First-principles data

sodium gadolinium titanium oxide (NaGdTiO4) (No. 129) by r2SCAN shifted to the HSE06 gap -> refractive index at 589 nm (across c) 2.03, refractive index at 589 nm (along c) 2.09
MnPtCuZn (F-43m) by r2SCAN -> permittivity at 633 nm (ε1) -3.2, permittivity at 633 nm (ε2) 22
hexagonal LaPO4 by r2SCAN -> nearest neighbours (P–O) 1.54 Å, nearest neighbours (La–O) 2.47 Å
Sm-Co-Ga compound Sm2Co15Ga2 (No. 166) by r2SCAN (remark: metallic, and in good metals electrons carry most of the heat) -> bulk over shear modulus 2.75, longitudinal sound speed 5.13 km/s, transverse sound speed 2.54 km/s, mean sound speed 2.85 km/s, Debye temperature 360 K, minimum lattice thermal conductivity 1.0 W/(m K)
Mg-Ir-Pt compound Mg2IrPt9 (No. 123) by r2SCAN -> resistivity times mean free path along worst axis 22.5 ×10⁻¹⁶ Ω m², spin polarisation of current 0.0 %
Zr3RhPt2ZnIn2 (Amm2) by r2SCAN -> resistivity times mean free path along worst axis 44.9 ×10⁻¹⁶ Ω m²
BaBi3Fe3TiO12 (No. 146) by r2SCAN+U -> elastic constant (C11) 236 GPa, elastic constant (C12) 100 GPa, elastic constant (C13) 40.2 GPa, elastic constant (C33) 162 GPa, elastic constant (C44) 36.2 GPa, elastic constant (C14) -24.3 GPa
yttrium iridium silicide (Y4Ir7Si6) (No. 229) by r2SCAN -> nearest neighbours (Ir–Si) 2.50 Å, nearest neighbours (Y–Ir) 2.92 Å